First-principles data

- melt-quenched amorphous InGaZnO₄ (quench rate 270 K/ps), O atom (bonded to 1 In and 2 Ga; 3.24 Å from the defect) at an O vacancy holding one H (charge -1; as H on metal; the missing O was bonded to 2 In, 1 Ga and 1 Zn; nearest metals Ga at 1.8 Å, Zn at 1.9 Å, In at 2.3 Å, In at 3.5 Å and In at 3.6 Å): r2SCAN meta-GGA (remark: such values missed their lab check; a learned potential made the glass; metals trap two of the electrons, and in HSE06 such forms are almost never as stable as charge +1; includes a lasting rearrangement of the glass) electric quadrupole coupling constant C_Q of the O-17 nucleus 4.30 MHz, EFG asymmetry parameter η 0.38